We ran r2SCAN+D3(BJ)-ATM on the (010) surface plane of SrCaZn4P4 (space group C2/m) (8.0 Å film) and found that its specific surface energy is 0.94 J/m².
We ran revPBE on the (100) surface of HfTi3 (space group Imm2) (7.5 Å film) (remark: doubtful: it includes the strain energy of another functional's geometry) and found that its specific surface energy is 1.84 J/m².
We ran GGA-PBEsol on the (100) surface plane of marcasite-type RuAs2 (5.4 Å film) and found that its specific surface energy is 2.26 J/m².
When the (10-10) surface plane of β-CuCl (6.6 Å film) is calculated with BLYP (remark: doubtful: it includes the strain energy of another functional's geometry), the specific surface energy is 0.07 J/m².
We ran SevenNet-0 (machine-learned potential) on the (100) surface plane of FeB-type HfSi (space group Pnma) (6.8 Å film) and found that its specific surface energy is 2.33 J/m².
We ran GGA-PBEsol on the (010) surface plane of Hf4ZrN5 (space group Immm) (9.1 Å film) (remark: doubtful: it includes the strain energy of another functional's geometry) and found that its specific surface energy is 1.85 J/m².
We ran GGA-PBEsol on the (11-20) surface plane of CdHgSe2 (space group P3m1) (6.5 Å film) and found that its specific surface energy is 0.25 J/m².
When the (10-10) surface of AgLiCl2 (space group R-3m) (6.5 Å film) is calculated with GGA-PBE (remark: doubtful: it includes the strain energy of another functional's geometry), the specific surface energy is 0.21 J/m².
Experiment gives MgO (Fm-3m) a mean surface energy of 1.2 J/m² (approximate). We ran SevenNet-l3i5 (machine-learned potential) on the (10-10) surface of wurtzite MgO (space group P63mc) (5.7 Å film) and found that its specific surface energy is 1.19 J/m².
When the (110) surface plane of B2 CoFe (10.0 Å film) is calculated with revPBE (remark: doubtful: it includes the strain energy of another functional's geometry), the specific surface energy is 2.46 J/m².
We ran MACE-MPA-0 (machine-learned potential) on the (110) surface plane of Mg2CdZnO4 (space group P4mm) (11.1 Å film) and found that its specific surface energy is 0.50 J/m².
We ran MACE-MPA-0 (machine-learned potential) on the (10-10) surface of TiCoSi (space group P-62m) (15.5 Å film) and found that its specific surface energy is 2.71 J/m².
We ran GGA-PBE on the (010) surface plane of CoAl6 (space group Immm) (7.5 Å film) and found that its specific surface energy is 1.13 J/m².
We ran PET-OMat-S (machine-learned potential) on the (11-20) surface plane of MnVC2 (space group P-6m2) (5.4 Å film) and found that its specific surface energy is 3.04 J/m².
We ran LDA on the (11-20) surface plane of RuWN2 (space group P3m1) (5.6 Å film) and found that its specific surface energy is 1.85 J/m².
When the (001) surface plane of B20 MnSi (8.9 Å film) is calculated with WC (remark: doubtful: it includes the strain energy of another functional's geometry), the specific surface energy is 2.40 J/m².
We ran LDA on the (11-20) surface plane of InBP2 (space group R3m) (3.6 Å film) (remark: doubtful: it includes the strain energy of another functional's geometry) and found that its specific surface energy is 0.35 J/m².
We ran PET-MAD-S 1.6+D3(BJ) (machine-learned potential) on the (010) surface of GaAl2As2P (space group Cm) (4.0 Å film) and found that its specific surface energy is 0.81 J/m².
We ran MACE-MPA-0 (machine-learned potential) on the (010) surface plane of Ni3In2Sb2 (space group Cm) (10.2 Å film) and found that its specific surface energy is 0.86 J/m².
In the lab, Si3N4 (phase not stated) shows a mean surface energy of 1.8 J/m² (clean powder surface). We ran r²SCAN on the (0001) surface plane of β-Si3N4 (space group P63/m) (4.4 Å film) and found that its specific surface energy is 3.18 J/m².
Experimentally, Au (Fm-3m) has a mean surface energy of 1.39 J/m² (polycrystal). We ran PBE+D3 on the (111) surface of Au (space group Fm-3m) (9.4 Å film) (remark: doubtful: it includes the strain energy of another functional's geometry) and found that its specific surface energy is 1.48 J/m².
When the (100) surface plane of loellingite FeAs2 (10.5 Å film) is calculated with MACE-MPA-0 (machine-learned potential), the specific surface energy is 1.81 J/m².
We ran PET-MAD-S 1.6 (machine-learned potential) on the (010) surface plane of Ta2VW3 (space group Cmmm) (9.0 Å film) and found that its specific surface energy is 3.04 J/m².
When the (111) surface plane of Cs2TeI6 (space group Fm-3m) (6.7 Å film) is calculated with LDA (remark: doubtful: it includes the strain energy of another functional's geometry), the specific surface energy is 0.10 J/m².
We ran RPBE on the (010) surface of CoAuSe4 (space group P21/c) (12.0 Å film) (remark: doubtful: it includes the strain energy of another functional's geometry) and found that its specific surface energy is 0.15 J/m².
In experiments on TiO2 (rutile, P42/mnm), the mean surface energy is 2.2 J/m² (anhydrous surface). When the (001) surface plane of baddeleyite-type TiO2 (7.4 Å film) is calculated with GGA-PBEsol (remark: doubtful: the reference from which the result counts may be unsound), the specific surface energy is 0.89 J/m².
When the (110) surface of Li2AgPb (space group F-43m) (7.0 Å film) is calculated with PET-MAD-S 1.6 (machine-learned potential), the specific surface energy is 0.63 J/m².
When the (100) surface plane of CaCdF4 (space group Pmmn) (3.9 Å film) is calculated with PET-MAD-S 1.6 (machine-learned potential), the specific surface energy is 0.64 J/m².
We ran GGA-PBEsol on the (001) surface plane of gamma-TiCu (space group P4/nmm) (17.5 Å film) and found that its specific surface energy is 2.72 J/m².
We ran MACE-MPA-0 (machine-learned potential) on the (11-20) surface plane of Nb2CN (space group R-3m) (9.4 Å film) and found that its specific surface energy is 2.08 J/m².
We ran GGA-PBEsol on the (11-20) surface of Bh CoPt (space group P-6m2) (9.4 Å film) and found that its specific surface energy is 2.44 J/m².
When the (001) surface of CaWO4 (space group I41/a) (5.8 Å film) is calculated with PET-OMAD-S (machine-learned potential), the specific surface energy is 0.45 J/m².